Simulation summary

compound, space group, system, theory, remark, result
Rh4Co6NiRu, P-1, -, PBEsol, -, electronic DOS in a window of about ±0.4 eV centered on the Fermi energy 1.385 states/eV per atom; spin polarisation of the electronic states near the Fermi level -15.13 %; modulus of rigidity (Hill average) 128.2 GPa; E_Hill 328.1 GPa; highest Γ-point phonon frequency of the simulation cell 280.6 cm⁻¹; maximum spin magnetic moment on a single atom 1.735 μB
SnPd5Ge, "P4/mmm, no. 123", "neutral Sn vacancy, 28-atom cell", HSE06, -, electronic DOS in a window of about ±0.4 eV centered on the Fermi energy 0.246 states/eV per atom
WSc6Si7, "P-1, no. 2", close pair, r2SCAN, "doubtful: the average over energy may be far from the value at the Fermi level itself, and can even change the other way", electronic DOS in a window of about ±0.4 eV centered on the Fermi energy 0.451 states/eV per atom
Mn6Ge2P, P-62m, -, PBEsol, -, electronic DOS in a window of about ±0.4 eV centered on the Fermi energy 0.844 states/eV per atom; spin polarisation of the electronic states near the Fermi level 43.99 %; maximum spin magnetic moment on a single atom 2.631 μB
Ir5Sr2Ge4, "Fmmm, no. 69", -, PBEsol, -, electronic DOS in a window of about ±0.4 eV centered on the Fermi energy 0.366 states/eV per atom
Ti3ScAs2, "I4mm, no. 107", -, r2SCAN, -, electronic DOS in a window of about ±0.4 eV centered on the Fermi energy 0.783 states/eV per atom
Y4ZnC2Bi, "P-6m2, no. 187", -, optB88-vdW, -, electronic DOS in a window of about ±0.4 eV centered on the Fermi energy 0.608 states/eV per atom
Zr5Sn3Si, P63/mcm, "Al substituting for Si, 1 in 4", HSE06, -, electronic DOS in a window of about ±0.4 eV centered on the Fermi energy 0.476 states/eV per atom
Ag4LaCaSi4, "P4/mmm, no. 123", -, LDA, -, electronic DOS in a window of about ±0.4 eV centered on the Fermi energy 0.266 states/eV per atom
InPdPtLa, "P-6m2, no. 187", "Au replacing Pt, 1 in 8", PBEsol, -, electronic DOS in a window of about ±0.4 eV centered on the Fermi energy 0.504 states/eV per atom
AlPtFeHf, "F-43m, no. 216", "Ga replacing Al, 1 in 8", r2SCAN+rVV10, -, electronic DOS in a window of about ±0.4 eV centered on the Fermi energy 0.528 states/eV per atom; spin polarisation of the electronic states near the Fermi level 10.61 %; total magnetization of the cell 8.133 μB; maximum spin magnetic moment on a single atom 1.396 μB
ZrTi3V8, P3m1, "Ta substituting for Ti (next to 1 Ti, 12 V and 3 Zr), 1 in 9", optPBE-vdW, -, electronic DOS in a window of about ±0.4 eV centered on the Fermi energy 1.616 states/eV per atom
perovskite CuRbF3, "I4/mcm, no. 140", -, PBEsol, -, electronic DOS in a window of about ±0.4 eV centered on the Fermi energy 0.287 states/eV per atom; highest Γ-point phonon frequency of the simulation cell 461.5 cm⁻¹
Zn5Sr, "P6/mmm, no. 191", -, HSE06, -, electronic DOS in a window of about ±0.4 eV centered on the Fermi energy 0.336 states/eV per atom
Ti2Ru2NiAl, P3m1, "neutral Ru vacancy (next to 3 Al, 3 Ni, 3 Ru and 5 Ti), 36-atom cell", SCAN+rVV10, -, electronic DOS in a window of about ±0.4 eV centered on the Fermi energy 0.657 states/eV per atom
Ag2Y3Si4, "C2/m, no. 12", "Ge replacing Si (next to 2 Ag and 1 Si), 1 in 12", PBEsol, -, electronic DOS in a window of about ±0.4 eV centered on the Fermi energy 0.374 states/eV per atom
Pd4Mg3Sb, "R-3m, no. 166", -, HSE06, -, electronic DOS in a window of about ±0.4 eV centered on the Fermi energy 0.224 states/eV per atom
Pt3TaSe6Te2, "P3m1, no. 156", -, r2SCAN+D3(BJ), -, electronic DOS in a window of about ±0.4 eV centered on the Fermi energy 0.342 states/eV per atom
Ru2Al2Cu, "P4/m, no. 83", -, optB88-vdW, -, electronic DOS in a window of about ±0.4 eV centered on the Fermi energy 0.638 states/eV per atom
Ni4IrNb, "F-43m, no. 216", "neutral Ni vacancy, 24-atom cell", PBEsol, -, electronic DOS in a window of about ±0.4 eV centered on the Fermi energy 1.213 states/eV per atom; spin polarisation of the electronic states near the Fermi level -3.10 %; maximum spin magnetic moment on a single atom 0.076 μB
Zn4MgCa2Ge3, "P-4m2, no. 115", -, PBEsol, -, electronic DOS in a window of about ±0.4 eV centered on the Fermi energy 0.223 states/eV per atom
La2Zn4Al3Si, C222, -, vdW-DF2, -, electronic DOS in a window of about ±0.4 eV centered on the Fermi energy 0.297 states/eV per atom
MoSnS2Se2, "P1, no. 1", "Cl replacing S (site 1 of 4), 1 in 12", LDA, -, electronic DOS in a window of about ±0.4 eV centered on the Fermi energy 0.363 states/eV per atom
hexagonal ZrO, -, "Pt replacing Zr (3-fold site), 16.7% Pt", r2SCAN+SOC, -, electronic DOS in a window of about ±0.4 eV centered on the Fermi energy 0.337 states/eV per atom